Calculated properties

| compound | space group | system | method | remark | result |
|---|---|---|---|---|---|
| an isolated pair of neutral Y and W atoms | - | lowest electronic state found, spin-unrestricted | scalar-relativistic ωB97M-V | unlike r2SCAN's | net number of unpaired spins (1.8 Å apart) 3 |
| elementary step AlH₂(CH₃)* + * → AlH₂* + CH₃* on Al-terminated Al₃Ti(110) | - | - | r2SCAN+rVV10//rev-vdW-DF2 | this method puts whole depositions too far uphill | reaction energy (each species adsorbed separately) 0.65 eV |
| vacancy-compensated Ba-doped Pca2₁ Hf₀.₅Zr₀.₅O₂, Ba on 6.25% of cation sites and vacancies on 3.12% of O sites | - | fully relaxed (zero stress), one Hf₁₅Zr₁₅Ba₂O₆₂ SQS realization, single ferroelectric domain, Voigt axes 1 ∥ long lattice vector and 3 ∥ P counted from fluorite | r2SCAN | not checked against measurements | elastic constant C11 329 GPa; elastic constant C22 325 GPa; elastic constant C33 340 GPa; elastic constant C23 106 GPa; elastic constant C13 95 GPa; elastic constant C12 117 GPa |
| YF₃ bulk | Pnma | etch reaction YF3(s) + 2 H2(g) → YH2F(g) + 2 HF(g) | HSE06-D3(BJ)//r2SCAN+rVV10 | only r2SCAN+rVV10 has a lab check's verdict | overall reaction energy per atom removed 9.06 eV |
| gaseous IrI | - | name: iridium monoiodide | r2SCAN-D4//ωB97X-D3(BJ) | the singlet is spin-contaminated, so the true gap is probably about twice this | electronic energy of the singlet relative to the triplet 0.36 eV |
| wurtzite GaN | P63mc | vacancy of Ga next to a vacancy of N, charge +2, spin 1, about Cs symmetry, nucleus: Ga with 4 N at 1.89 to 1.98 Å, 3.29 Å from the atom with the most spin, mean of 2 alike | r2SCAN on HSE06 geometries | the isotropic part lacks core polarization; in a test radical the isotropic part was over 25% off the all-electron value | isotropic ⁶⁹Ga hyperfine coupling a -17.1 MHz; axial ⁶⁹Ga hyperfine coupling b (A∥ = a + 2b) 0.39 MHz |
| bare a-InGaZnO₄ | - | C atom (bonded to 3 H and N; one of 2 alike) of intact adsorbed SiMe3(NMe2), areal coverage of 0.86 per square nanometer | HSE06 ΔSCF on r2SCAN+rVV10 geometries | not checked against measurements; one small patch, and a learned potential made the glass | core-level C 1s binding-energy shift (relative to C bonded to 3 H and N in gaseous SiMe3(NMe2)) 0.46 eV |
| Si–N bond cleavage in Si(NH₂)₃-NH₂ (a silicon nitride cluster model) by OH⁻ with N(CH₃)₄⁺ in aqueous solution | - | 3 extra explicit H2O, [preassociated etchant] = 1 M, associative mechanism | PBE0-D3(BJ)/SMD//B3LYP-D4 | this method missed its lab check; ωB97M-V's Si-N barriers are far below those from measured etch rates | Gibbs energy barrier at 25 °C (largest rise from the reactants or any minimum reached first) 68.1 kJ/mol; log10 of the Eyring rate per bond in s⁻¹ (25 °C, 1 mol/L of preassociated etchant) 0.9 |